First-principles data

Q: What does r2SCAN+rVV10 give for Th₁₃O₁₄Te₁₂ (P3̄m1)?
A: The crystallographic density D_x is 8.23 g/cc, the formation energy with respect to competing phases is 232 meV per atom and the cohesive energy of the solid is 6.71 eV/atom.

Q: What does r2SCAN give for Ir₂GeSi (P2₁/c)?
A: The crystallographic density D_x is 13.59 g/cc, the formation energy with respect to competing phases is -7 meV per atom, the cohesive energy of the solid is 6.26 eV/atom and the N(E_F) is 0.38 per eV per atom.

Task: estimate the r2SCAN+rVV10 result for AgBeGaTe3 (Cc).
Answer: crystallographic density D_x 5.78 g/cc, formation energy with respect to competing phases 26 meV per atom and cohesive energy of the solid 3.26 eV/atom

Task: estimate the r2SCAN result for calcite-type InBO₃.
Answer: crystallographic density D_x 5.50 g/cc, formation energy with respect to competing phases -90 meV per atom and cohesive energy of the solid 5.71 eV/atom

Q: What does r2SCAN+rVV10 give for MgGa₂Te₄ (R3̄m)?
A: The crystallographic density D_x is 5.21 g/cc, the formation energy with respect to competing phases is 27 meV per atom and the cohesive energy of the solid is 3.10 eV/atom.

Task: estimate the r2SCAN+rVV10 result for SiNH (R3m).
Answer: crystallographic density D_x 2.15 g/cc, formation energy with respect to competing phases 130 meV per atom and cohesive energy of the solid 4.64 eV/atom

Task: estimate the r2SCAN+U result for Ge2VO6 (P42/mnm).
Answer: crystallographic density D_x 5.69 g/cc and formation energy with respect to competing phases -5 meV per atom

Task: estimate the r2SCAN result for LiZn₈GaSe₂S₈ (P2₁).
Answer: crystallographic density D_x 4.16 g/cc, formation energy with respect to competing phases 17 meV per atom and cohesive energy of the solid 3.22 eV/atom

Q: What does r2SCAN give for Heusler Co₂HfAl?
A: The crystallographic density D_x is 9.83 g/cc, the formation energy with respect to competing phases is -82 meV per atom, the cohesive energy of the solid is 5.42 eV/atom and the N(E_F) is 0.23 per eV per atom.

Q: What does r2SCAN give for B8 MgTe?
A: The crystallographic density D_x is 4.79 g/cc and the cohesive energy of the solid is 2.99 eV/atom.
Experimentally, MgTe (phase not stated) has a cohesive energy of 2.86 eV per atom (heats of formation). Experimentally, MgTe (wurtzite, P63mc) has a density of 3.86 g/cm³ (calculated density).

Q: What does r2SCAN give for Mo2SiO6 (Pbcn) (no spin)?
A: The crystallographic density D_x is 5.99 g/cc and the cohesive energy of the solid is 5.98 eV/atom.

Q: What does r2SCAN give for Hf₃Ti₄TlPbB₁₂ (P3m1)?
A: The crystallographic density D_x is 8.98 g/cc, the formation energy with respect to competing phases is 62 meV per atom, the cohesive energy of the solid is 6.47 eV/atom and the N(E_F) is 0.18 per eV per atom.

Task: estimate the r2SCAN result for YSc2O4 (Cmcm).
Answer: crystallographic density D_x 4.85 g/cc, formation energy with respect to competing phases 32 meV per atom and N(E_F) 0.14 per eV per atom

Q: What does r2SCAN give for FeCoSi₄ (P4/mmm)?
A: The crystallographic density D_x is 4.95 g/cc, the formation energy with respect to competing phases is 106 meV per atom, the cohesive energy of the solid is 4.91 eV/atom and the N(E_F) is 0.52 per eV per atom.

Q: What does r2SCAN give for SrMgSiO₄ (Pnma)?
A: The crystallographic density D_x is 3.66 g/cc, the formation energy with respect to competing phases is 35 meV per atom and the cohesive energy of the solid is 5.95 eV/atom.

Task: estimate the r2SCAN result for Mg₂V₄O₉ (C2/c).
Answer: crystallographic density D_x 4.44 g/cc, formation energy with respect to competing phases 24 meV per atom, cohesive energy of the solid 5.92 eV/atom and N(E_F) 0.24 per eV per atom

Q: What does r2SCAN give for 2H-NbSe₂ (P6₃/mmc) (no spin)?
A: The crystallographic density D_x is 6.02 g/cc, the cohesive energy of the solid is 4.82 eV/atom and the N(E_F) is 0.937 per eV per atom.
In the lab, NbSe2 (P63/mmc) shows a density of 6.3 g/cm³.

Task: estimate the r2SCAN+D4 result for YbGe₂As₂ (R3̄m).
Answer: crystallographic density D_x 7.12 g/cc, formation energy with respect to competing phases 111 meV per atom and N(E_F) 0.13 per eV per atom

Q: What does r2SCAN+U give for NiGeO₃ (R3̄)?
A: The crystallographic density D_x is 6.18 g/cc and the formation energy with respect to competing phases is 25 meV per atom.

Task: estimate the r2SCAN+rVV10 result for Ta₂Ga₅Al (I4̄m2).
Answer: crystallographic density D_x 9.89 g/cc, formation energy with respect to competing phases 112 meV per atom, cohesive energy of the solid 4.60 eV/atom and N(E_F) 0.36 per eV per atom

Task: estimate the rev-vdW-DF2 result for Cs3Li2GeAs3 (C2/m).
Answer: crystallographic density D_x 4.48 g/cc and formation energy with respect to competing phases -7 meV per atom

Task: estimate the r2SCAN result for Ti₁₃Nb₃As₁₂ (R3).
Answer: crystallographic density D_x 6.54 g/cc, formation energy with respect to competing phases 58 meV per atom, cohesive energy of the solid 5.01 eV/atom and N(E_F) 0.81 per eV per atom

Q: What does r2SCAN+rVV10 give for CsBeAlTe₃ (C2/c)?
A: The crystallographic density D_x is 4.61 g/cc, the formation energy with respect to competing phases is 11 meV per atom and the cohesive energy of the solid is 3.46 eV/atom.

Task: estimate the r2SCAN result for Ta₆SnTe (Cmcm).
Answer: crystallographic density D_x 13.02 g/cc, formation energy with respect to competing phases 143 meV per atom, cohesive energy of the solid 6.68 eV/atom and N(E_F) 0.79 per eV per atom